Computed values

[r2SCAN+rVV10] an α-In2Se3-type monolayer of In2Se3, at -4% biaxial strain, in a form with sixfold metals and the middle anion moved towards a lower metal, on the polar form's lattice (remark: not checked against measurements): total energy minus that of the polar structure = -91.03 meV per 5-atom cell